Crystal; Symmetry; Case; Theory; Remark; Result
monoclinic hafnium oxide; -; Ag_i diffusion, path: the lowest for long-range travel within one plane, charge +2; r2SCAN; "a rival form or path lies close; the supercell may bias an open shell's anisotropy; not checked against measurements"; "migration barrier at a hydrostatic volumetric strain of -1.5% 2.979 eV; migration barrier at a hydrostatic volumetric strain of +1.5% 2.786 eV; hopping barrier for (001) biaxial strain of -2% 3.225 eV; hopping barrier for (001) biaxial strain of +2% 2.518 eV; diffusion barrier under uniaxial [100] loading, strain -1% 2.897 eV; diffusion barrier under uniaxial [100] loading, strain +1% 2.865 eV"
4H-SiC; P63mc; B migration by the vacancy mechanism, path: the lowest for long-range travel within one plane, on C's site, paired with a vacancy of C, charge -1; r2SCAN; "a rival form or path lies close; not checked against measurements"; "migration barrier at a hydrostatic volumetric strain of -1.5% 4.246 eV; migration barrier at a hydrostatic volumetric strain of +1.5% 4.173 eV; hopping barrier for (001) biaxial strain of -2% 4.585 eV; hopping barrier for (001) biaxial strain of +2% 3.918 eV; migration energy at -1% strain under uniaxial stress along [100], most favorable orientation 4.174 eV; migration energy at +1% strain under uniaxial stress along [100], most favorable orientation 4.096 eV"
rutile GeO2; P42/mnm; N migration by the interstitial mechanism, path: the lowest for long-range travel, charge +1; r2SCAN; not checked against measurements; "migration barrier at a hydrostatic volumetric strain of -1.5% 0.850 eV; migration barrier at a hydrostatic volumetric strain of +1.5% 0.862 eV; hopping barrier for (001) biaxial strain of -2% 0.953 eV; hopping barrier for (001) biaxial strain of +2% 0.744 eV; migration energy at -1% strain under uniaxial stress along [100], most favorable orientation 0.835 eV; migration energy at +1% strain under uniaxial stress along [100], most favorable orientation 0.807 eV"
CuAu-I ordered InGaAs2; P-4m2; Si migration by the interstitial mechanism, an ordered alloy, path: the lowest for long-range travel within one plane, charge +2; r2SCAN; "a rival form or path lies close; not checked against measurements"; "migration barrier at a hydrostatic volumetric strain of -1.5% 0.799 eV; migration barrier at a hydrostatic volumetric strain of +1.5% 0.731 eV; hopping barrier for (001) biaxial strain of -2% 0.955 eV; hopping barrier for (001) biaxial strain of +2% 0.590 eV; lowest migration barrier over all orientations with uniaxial stress along tetragonal [100] giving -1% strain 0.753 eV; lowest migration barrier over all orientations with uniaxial stress along tetragonal [100] giving +1% strain 0.663 eV"
diamond (carbon); -; diffusion of carbon-site nitrogen via carbon vacancies, path: the lowest for long-range travel, charge 0; r2SCAN; this method missed its lab check; "migration barrier at a hydrostatic volumetric strain of -1.5% 5.579 eV; migration barrier at a hydrostatic volumetric strain of +1.5% 5.738 eV; diffusion barrier with -2% equibiaxial strain applied in the (001) plane (most favourable orientation) 5.503 eV; diffusion barrier with +2% equibiaxial strain applied in the (001) plane (most favourable orientation) 5.891 eV; migration energy at -1% strain under uniaxial stress along [110], most favorable orientation 5.497 eV; migration energy at +1% strain under uniaxial stress along [110], most favorable orientation 5.576 eV"
zincblende Si0.5Ge0.5; F-43m, cubic; Pt_i diffusion, an ordered alloy, path: the lowest for long-range travel, charge 0; r2SCAN; not checked against measurements; "migration barrier at a hydrostatic volumetric strain of -1.5% 0.544 eV; migration barrier at a hydrostatic volumetric strain of +1.5% 0.611 eV; diffusion barrier with -2% equibiaxial strain applied in the (001) plane (most favourable orientation) 0.489 eV; diffusion barrier with +2% equibiaxial strain applied in the (001) plane (most favourable orientation) 0.610 eV; migration energy at -1% strain under uniaxial stress along [110], most favorable orientation 0.533 eV; migration energy at +1% strain under uniaxial stress along [110], most favorable orientation 0.562 eV"
diamond cubic Si; Fd-3m; Li migration by the interstitial mechanism, path: the lowest for long-range travel, charge +1; r2SCAN; this method missed its lab check; "migration barrier at a hydrostatic volumetric strain of -1.5% 0.677 eV; migration barrier at a hydrostatic volumetric strain of +1.5% 0.628 eV; diffusion barrier with -2% equibiaxial strain applied in the (001) plane (most favourable orientation) 0.692 eV; diffusion barrier with +2% equibiaxial strain applied in the (001) plane (most favourable orientation) 0.609 eV; migration energy at -1% strain under uniaxial stress along [110], most favorable orientation 0.649 eV; migration energy at +1% strain under uniaxial stress along [110], most favorable orientation 0.630 eV"
wurtzite gallium nitride; P63mc, hexagonal; diffusion of gallium-site calcium via gallium vacancies, path: the lowest for long-range travel within one plane, charge -4; r2SCAN; "the pair may not be bound; a rival form or path lies close; not checked against measurements"; "migration barrier at a hydrostatic volumetric strain of -1.5% 2.114 eV; migration barrier at a hydrostatic volumetric strain of +1.5% 2.213 eV; hopping barrier for (001) biaxial strain of -2% 2.084 eV; hopping barrier for (001) biaxial strain of +2% 2.227 eV; migration energy at -1% strain under uniaxial stress along [100], most favorable orientation 2.047 eV; migration energy at +1% strain under uniaxial stress along [100], most favorable orientation 2.101 eV"